First-principles data

near-interface indium vacancy at the Al₂O₃/In₀.₅Ga₀.₅As(001) interface with cation termination, 6.4 Å into the In0.5Ga0.5As from interface 2, the lower cation-terminated (001) face of In0.5Ga0.5As against Al2O3, at a site bonded to 4 As
functional: HSE06
remark: one site in one model; one charge is only metastable; this method missed its lab check
Fermi level position above the In₀.₅Ga₀.₅As VBM where the stable charge state changes between -2 and -3: 0.71 eV
thermodynamic transition level (-2/-3), energy below the conduction band edge of In₀.₅Ga₀.₅As: -0.19 eV
E(-2/-3) − E_V, with E_V of amorphous Al₂O₃: 2.60 eV
E_C − E_t (-2/-3, a-Al₂O₃): 2.84 eV

As vacancy near the interface of In₀.₅Al₀.₅As strained in-plane to the In₀.₅Ga₀.₅As(001) lattice, distance into In₀.₅Al₀.₅As from interface 1: 2.2 Å, first coordination shell of 2 Al and 2 In
functional: HISS
remark: one site in one model; a metastable level in HSE06; the same calculation in HSE06 missed its lab check
Fermi level position above the In₀.₅Ga₀.₅As VBM where the stable charge state changes between +3 and +2: 0.13 eV

In on P's site near the interface of pseudomorphic In0.5Ga0.5As on InP(001), 8.1 Å into the InP from interface 1, at a site bonded to 4 In
functional: HISS
remark: one site in one model; one charge is only metastable; the same calculation in HSE06 missed its lab check
Fermi level position above the In₀.₅Ga₀.₅As VBM where the stable charge state changes between -1 and -2: 1.03 eV